Relaxed structures from a DFT study of the reaction Si2H6* → 2 SiH3* on Ni-terminated δ-Ni2Si(100) (axes b < a < c) precovered with 2.9 PF3 per nm²

They can include metastable forms and reference structures, such as a clean host or a free molecule. Learned potentials proposed many of the starting structures, and made any amorphous part.

A slab (F9Ni48P3Si24), relaxed in rev-vdW-DF2 with the first 32 atoms held:
84
Lattice="10.2355 0 0 -0.551 10.2207 0 0 0 22.5" pbc="T T F"
Ni 0.311 1.679 6
Ni 7.85 4.234 6
Ni 5.154 6.789 6
Ni 2.457 9.344 6
Ni 4.737 0.949 6.646
Ni 2.041 3.504 6.646
Ni 9.58 6.059 6.646
Ni 6.883 8.614 6.646
Si 9.008 0.055 6.872
Si 6.311 2.61 6.872
Si 3.615 5.165 6.872
Si 0.918 7.72 6.872
Si 2.542 1.332 7.232
Si -0.155 3.887 7.232
Si 7.384 6.443 7.232
Si 4.687 8.998 7.232
Ni 8.507 2.226 7.459
Ni 5.81 4.782 7.459
Ni 3.114 7.337 7.459
Ni 0.417 9.892 7.459
Ni 6.777 0.401 8.104
Ni 4.081 2.956 8.104
Ni 1.384 5.511 8.104
Ni 8.923 8.067 8.104
Ni 0.762 2.154 8.508
Ni 8.3 4.709 8.508
Ni 5.604 7.264 8.508
Ni 2.907 9.819 8.508
Ni 9.268 0.329 9.154
Ni 6.571 2.884 9.154
Ni 3.874 5.439 9.154
Ni 1.178 7.994 9.154
Si 5.002 1.233 9.321
Si 2.299 3.782 9.321
Si 9.839 6.335 9.341
Si 7.155 8.886 9.309
Si 8.743 2.479 9.719
Si 6.032 5.005 9.806
Si 3.349 7.587 9.786
Si 0.631 10.133 9.799
Ni 2.767 1.571 9.908
Ni 0.078 4.135 9.909
Ni 7.612 6.675 9.913
Ni 4.953 9.275 9.893
Ni 1.791 5.963 10.528
Ni 9.356 8.481 10.536
Ni 4.463 3.385 10.574
Ni 7.288 0.937 10.713
Ni 2.493 9.386 11.049
Ni 0.211 1.701 11.089
Ni 7.876 4.155 11.064
Ni 5.189 6.826 11.056
Ni 4.733 0.936 11.539
Ni 1.997 3.441 11.532
Ni 6.873 8.595 11.514
Ni 9.521 6.013 11.566
Si 8.935 0.004 12.241
Si 2.519 1.301 12.223
Si -0.184 3.851 12.204
Ni 5.778 4.744 12.227
Si 3.533 5.079 12.188
Si 7.351 6.412 12.242
Ni 3.069 7.296 12.226
Si 4.647 8.964 12.165
Ni 0.387 9.85 12.226
Si 6.243 2.522 12.268
Si 0.826 7.627 12.278
Ni 8.476 2.237 12.715
Ni 1.336 5.448 12.86
Ni 8.861 8.029 12.882
Ni 6.696 0.262 13.033
Ni 4.03 2.915 12.966
P 8.802 2.747 14.713
P 3.805 3.011 15.029
P 6.094 9.742 14.987
F 8.709 4.264 15.147
F 5.545 8.272 15.202
F -0.037 2.397 15.362
F 2.789 4.076 15.609
F 3.278 1.758 15.829
F 7.449 9.557 15.782
F 7.885 2.178 15.867
F 5.039 3.365 15.946
F 5.799 0.22 16.119
